First-principles data

With PBE+D3(BJ), we obtain for ZnCd3Se4 in No. 121 a volumetric mass density of 6.363 g/cm^3, a mean nearest-neighbor separation of 2.621 Å, a unit-cell edge length a of 6.397 Å, a unit-cell parameter c of 9.164 Å, an average distance d_avg from Zn to the 4 nearest atoms of 2.560 Å and an average distance d_avg from Cd to the 4 nearest atoms of 2.721 Å.
With PBEsol, we obtain for SnGeSi4O12 in C2 a volumetric mass density of 3.376 g/cm^3, a mean nearest-neighbor separation of 1.650 Å, a unit-cell edge length a of 8.876 Å, a cell length b of 4.897 Å, a unit-cell parameter c of 11.22 Å and a conventional unit cell angle β of 90.58 °.
Calculations on Cs2LiGaH6 in No. 164 with PBEsol yield a volumetric mass density of 3.776 g/cm^3, a mean nearest-neighbor separation of 2.051 Å, a unit-cell edge length a of 6.045 Å, a unit-cell parameter c of 4.844 Å and an average distance d_avg from H to the 2 nearest atoms of 1.873 Å.
With PBE+D3(BJ), we obtain for Pb2SnSiCl12 in No. 5 a volumetric mass density of 3.381 g/cm^3, a mean nearest-neighbor separation of 2.421 Å, a unit-cell edge length a of 13.75 Å, a cell length b of 11.86 Å, a unit-cell parameter c of 6.840 Å and a conventional unit cell angle β of 119.7 °.
With LDA, we obtain for Cd4Te3S in P-43m a volumetric mass density of 5.854 g/cm^3, a mean nearest-neighbor separation of 2.631 Å, a unit-cell edge length a of 6.259 Å, an average distance d_avg from S to the 4 nearest atoms of 2.548 Å and an average distance d_avg from Te to the 4 nearest atoms of 2.769 Å.
With PBEsol, we obtain for Al5InGa2N6As2 in Imm2 a volumetric mass density of 4.688 g/cm^3, a mean nearest-neighbor separation of 2.001 Å, a unit-cell edge length a of 6.659 Å, a cell length b of 6.954 Å, a unit-cell parameter c of 9.533 Å and an average distance d_avg from In to the 3 nearest atoms of 2.226 Å.
With r²SCAN, we obtain for Sn3Ge in No. 9 a volumetric mass density of 6.110 g/cm^3, a mean nearest-neighbor separation of 2.671 Å, a unit-cell edge length a of 10.82 Å, a cell length b of 7.768 Å, a unit-cell parameter c of 7.723 Å and a conventional unit cell angle β of 134.1 °.
With PBE, we obtain for MgScAg2 in No. 123 a volumetric mass density of 6.043 g/cm^3, a mean nearest-neighbor separation of 2.941 Å, an average distance d_avg from Sc to the 8 nearest atoms of 2.941 Å and an average distance d_avg from Mg to the 8 nearest atoms of 2.941 Å.
Calculations on ZrSnO4 in I41/a with PBEsol yield a volumetric mass density of 6.711 g/cm^3, a mean nearest-neighbor separation of 2.009 Å, a unit-cell edge length a of 5.069 Å, a unit-cell parameter c of 10.55 Å and an average distance d_avg from Sn to the 4 nearest atoms of 1.985 Å.
With PBEsol, we obtain for TiSi3C4 in P-43m a volumetric mass density of 3.405 g/cm^3, a mean nearest-neighbor separation of 1.914 Å, a unit-cell edge length a of 4.446 Å, an average distance d_avg from Si to the 4 nearest atoms of 1.901 Å and an average distance d_avg from Ti to the 4 nearest atoms of 2.001 Å.
With PBEsol, we obtain for Ge2SnSi3N8 in No. 5 a volumetric mass density of 4.961 g/cm^3, a mean nearest-neighbor separation of 1.772 Å, a unit-cell edge length a of 9.480 Å, a cell length b of 6.801 Å, a unit-cell parameter c of 6.640 Å and a conventional unit cell angle β of 134.0 °.
Calculations on Hf5N5SO in No. 8 with r²SCAN yield a volumetric mass density of 10.83 g/cm^3, a mean nearest-neighbor separation of 2.193 Å, a unit-cell edge length a of 10.51 Å, a cell length b of 3.051 Å, a unit-cell parameter c of 10.21 Å and a conventional unit cell angle β of 108.9 °.
With PBEsol, we obtain for Mg2SO in No. 123 a volumetric mass density of 2.917 g/cm^3, a mean nearest-neighbor separation of 2.378 Å, an average distance d_avg from O to the 6 nearest atoms of 2.396 Å and an average distance d_avg from S to the 6 nearest atoms of 2.396 Å.
Calculations on SrCaPt3O8 in No. 160 with PBE yield a volumetric mass density of 7.609 g/cm^3, a mean nearest-neighbor separation of 2.097 Å, a unit-cell edge length a of 6.351 Å, a unit-cell parameter c of 15.76 Å, an average distance d_avg from Ca to the 6 nearest atoms of 2.397 Å and an average distance d_avg from Sr to the 6 nearest atoms of 2.464 Å.
Calculations on In2S2Te in No. 5 with PBE yield a volumetric mass density of 5.335 g/cm^3, a mean nearest-neighbor separation of 2.645 Å, a unit-cell edge length a of 12.00 Å, a cell length b of 6.981 Å, a unit-cell parameter c of 7.341 Å and a conventional unit cell angle β of 121.5 °.
Calculations on Ga4AlAsP2Sb2 in Cm with PBE yield a volumetric mass density of 4.602 g/cm^3, a mean nearest-neighbor separation of 2.455 Å, a unit-cell edge length a of 13.68 Å, a cell length b of 4.126 Å, a unit-cell parameter c of 10.09 Å and a conventional unit cell angle β of 119.6 °.
Calculations on NaLiTaNbS6 in No. 146 with PBE yield a volumetric mass density of 3.956 g/cm^3, a mean nearest-neighbor separation of 2.388 Å, a unit-cell edge length a of 6.522 Å, a unit-cell parameter c of 16.96 Å, an average distance d_avg from Li to the 6 nearest atoms of 2.647 Å and an average distance d_avg from Na to the 6 nearest atoms of 2.835 Å.
Calculations on SnHf2O6 in C222 with PBEsol yield a volumetric mass density of 4.370 g/cm^3, a mean nearest-neighbor separation of 1.934 Å, a unit-cell edge length a of 6.091 Å, a cell length b of 10.63 Å, a unit-cell parameter c of 6.708 Å and an average distance d_avg from Hf to the 4 nearest atoms of 1.935 Å.
Experimentally, MoO3 (molybdite, Pnma) has a density of 4.709 g/cm³ (X-ray density). With PBEsol, we obtain for monoclinic beta-molybdic oxide a volumetric mass density of 4.487 g/cm^3, a unit-cell edge length a of 5.286 Å, a cell length b of 5.192 Å, a unit-cell parameter c of 7.767 Å, a conventional unit cell angle β of 91.37 ° and an average distance d_avg from Mo to the 6 nearest atoms of 1.935 Å.
Calculations on Ti3SiO8 in No. 21 with PBEsol yield a volumetric mass density of 3.892 g/cm^3, a mean nearest-neighbor separation of 1.846 Å, a unit-cell edge length a of 5.227 Å, a cell length b of 9.348 Å, a unit-cell parameter c of 5.234 Å and an average distance d_avg from Ti to the 6 nearest atoms of 1.944 Å.
With r²SCAN, we obtain for HfTi2Nb2C2N3 in No. 44 a volumetric mass density of 8.155 g/cm^3, a mean nearest-neighbor separation of 2.182 Å, a unit-cell edge length a of 3.111 Å, a cell length b of 4.420 Å, a unit-cell parameter c of 15.58 Å and an average distance d_avg from Ti to the 6 nearest atoms of 2.190 Å.
With PBE, we obtain for Al2GaB3N3P3 in No. 157 a volumetric mass density of 3.425 g/cm^3, a mean nearest-neighbor separation of 1.780 Å, a unit-cell edge length a of 5.515 Å, a unit-cell parameter c of 5.357 Å, an average distance d_avg from Al to the 3 nearest atoms of 1.910 Å and an average distance d_avg from Ga to the 3 nearest atoms of 2.000 Å.
With PBE, we obtain for BaSrCa2Nb4O12 in No. 107 a volumetric mass density of 5.346 g/cm^3, a mean nearest-neighbor separation of 2.158 Å, a unit-cell edge length a of 8.150 Å, a unit-cell parameter c of 8.124 Å, an average distance d_avg from Ba to the 12 nearest atoms of 2.905 Å and an average distance d_avg from Sr to the 12 nearest atoms of 2.873 Å.
Calculations on RuTeSe in P213 with PBEsol yield a volumetric mass density of 8.773 g/cm^3, a mean nearest-neighbor separation of 2.539 Å, a unit-cell edge length a of 6.153 Å, an average distance d_avg from Te to the 4 nearest atoms of 2.608 Å and an average distance d_avg from Se to the 4 nearest atoms of 2.547 Å.
Calculations on WMoIrCo4Cu in No. 6 with r²SCAN yield a volumetric mass density of 13.25 g/cm^3, a mean nearest-neighbor separation of 2.501 Å, a unit-cell edge length a of 5.149 Å, a cell length b of 4.162 Å, a unit-cell parameter c of 5.180 Å and a conventional unit cell angle β of 119.5 °.
Calculations on LuInAl2O6 in No. 146 with r²SCAN yield a volumetric mass density of 7.199 g/cm^3, a mean nearest-neighbor separation of 1.935 Å, an average distance d_avg from Lu to the 6 nearest atoms of 2.271 Å and an average distance d_avg from In to the 6 nearest atoms of 2.214 Å.
Calculations on Cd4TeSe3 in No. 215 with PBEsol yield a volumetric mass density of 5.694 g/cm^3, a mean nearest-neighbor separation of 2.667 Å, a unit-cell edge length a of 6.192 Å, an average distance d_avg from Te to the 4 nearest atoms of 2.773 Å and an average distance d_avg from Se to the 4 nearest atoms of 2.652 Å.
With PBE, we obtain for Be3ZnSTeSe2 in No. 8 a volumetric mass density of 4.397 g/cm^3, a mean nearest-neighbor separation of 2.256 Å, a unit-cell edge length a of 7.594 Å, a cell length b of 7.589 Å, a unit-cell parameter c of 5.373 Å and a conventional unit cell angle β of 90.25 °.
Calculations on InBN2 in No. 8 with r²SCAN yield a volumetric mass density of 5.619 g/cm^3, a mean nearest-neighbor separation of 1.650 Å, a unit-cell edge length a of 12.98 Å, a cell length b of 2.777 Å, a unit-cell parameter c of 5.312 Å and a conventional unit cell angle β of 108.5 °.
With PBE+D3(BJ), we obtain for Se2S in C2 a volumetric mass density of 4.468 g/cm^3, a mean nearest-neighbor separation of 2.274 Å, an average distance d_avg from Se to the 2 nearest atoms of 2.355 Å and an average distance d_avg from S to the 2 nearest atoms of 2.274 Å.
With PBEsol, we obtain for Y3SbP2 in No. 71 a volumetric mass density of 5.165 g/cm^3, a mean nearest-neighbor separation of 2.813 Å, a unit-cell edge length a of 4.042 Å, a cell length b of 5.816 Å, a unit-cell parameter c of 12.32 Å and an average distance d_avg from Sb to the 6 nearest atoms of 2.981 Å.
With PBE, we obtain for In4SbAs3 in No. 215 a volumetric mass density of 5.346 g/cm^3, a mean nearest-neighbor separation of 2.715 Å, a unit-cell edge length a of 6.302 Å, an average distance d_avg from As to the 4 nearest atoms of 2.701 Å and an average distance d_avg from Sb to the 4 nearest atoms of 2.817 Å.